Simulation summary

Q: What does transition-state theory on ωB97M-V//r2SCAN+rVV10 give for the reaction O-H* + SiMe2(tBu)(NMe2) → O-SiMe2(tBu)* + HNMe2 (SiMe2(tBu)(NMe2) = (tert-butyl)(dimethylamino)dimethylsilane) on amorphous SiO2 with 4.1 OH per nm² (1.45 nm² cell, gas at 10 Pa) (remark: r2SCAN+rVV10 missed its lab check on sticking probabilities; a lower path may exist; one patch of a glass that a learned potential made; the slab has a lower form)?
A: The log₁₀ of the net reaction rate per surface site (s⁻¹) at 150 °C, side reactions ignored is -0.9, the log₁₀ of the net reaction rate per surface site (s⁻¹) at 250 °C, side reactions ignored is -1.4, the log₁₀ of the net reaction rate per surface site (s⁻¹) at 350 °C, side reactions ignored is -1.7 and the log₁₀ of the net reaction rate per surface site (s⁻¹) at 450 °C, side reactions ignored is -1.9.